r2SCAN predicts that S on N's site next to a vacancy of Al in wurtzite AlN (P63mc) (charge -2, atom: N with 3 Al at 1.78 to 1.80 Å, 2.1 Å from the defect) has a net Bader charge on N in the ground state of -2.31 e and a defect-induced change in the Bader charge on nitrogen of 0.09 e.
r2SCAN+rVV10//rev-vdW-DF2 gives the reaction Rh(acac)(cod)* → Rh(acac)* + cod* on Rh(111) precovered with 3.8 NH per nm² (1.57 nm² cell, acac: acetylacetonate, cod: 1,5-cyclooctadiene) (remark: the same calculation in rev-vdW-DF2 missed its lab check on clean surfaces' barriers; the clean surface's value is doubtful; DFT didn't follow the whole path; the slab's lower magnetic state isn't used) a transition-state energy relative to that on the clean surface, both referenced to the gas phase of 1.58 eV.
ωB97M-V//ωB97X-D3(BJ) gives the pre-reactive complex for the protonolysis reaction NbCl₅ + H₂O₂ → Nb(OOH)Cl₄ + HCl in the gas phase (spin singlet) (remark: not checked against measurements) a relative enthalpy at 298 K (vs. separated reactants) of -63.5 kJ mol⁻¹.
r2SCAN gives an O atom (bonded to 2 Ga and 1 Zn; 3.08 Å from the defect) at interstitial H (charge -1; as H on metal; nearest metals Zn at 1.7 Å, Zn at 2.0 Å, Zn at 2.2 Å, Zn at 3.0 Å and Ga at 3.2 Å) in a-GaZnO (Ga:Zn = 1:5) (remark: such values missed their lab check; a learned potential made the glass; usually not the lowest form at this charge) an electric quadrupole coupling constant C_Q of the O-17 nucleus of 5.37 MHz and a η (EFG) of 0.64.